[r2SCAN+rVV10] CaSnSb (Cmcm, no. 63), 119Sn Mössbauer spectrum: Sn isomer shift relative to CaSnO3 or SnO2 = 2.44 mm/s, QS(Sn) = 0.61 mm/s, Sn-site Vzz = -6.86 ×10²¹ V/m², quadrupole asymmetry parameter for tin = 0.68
[r2SCAN] CaAu2Sn (Fm-3m), 119Sn Mössbauer spectrum: Sn isomer shift relative to CaSnO3 or SnO2 = 2.25 mm/s, QS(Sn) = 0.00 mm/s